Computed values

crystal; symmetry; method; remark; formation energy [eV/atom]; experimental value
β-brass (CuZn); Pm-3m, no. 221; DFT (PBEsol); -; -0.11; formation enthalpy = -23.45 kJ/mol (β′, 298 K)
Al2 N1 P1; R3m, no. 160; PET-OMAD-S (machine-learned potential); -; -0.69; -
C5 Nb1 Si4; I-4m2, no. 119; r2SCAN meta-GGA; -; -0.13; -
Pb2ScNbO6; P4/mmm; r2SCAN+rVV10; doubtful: it includes the strain energy of another functional's geometry; -2.53; -
Li2HOCl; Pnma; SevenNet-l3i5 (machine-learned potential); -; -1.68; -
MgCd4O5; R3m; MACE-MPA-0 (machine-learned potential); -; -1.43; -
Ge2 Hf1 O8 Si1; Pmmm, no. 47; DFT (PBEsol); -; -2.37; -
Fe7Al2Ga2 intermetallic; P-6m2, no. 187; DFT (PBEsol); doubtful: it includes the strain energy of another functional's geometry; -0.05; -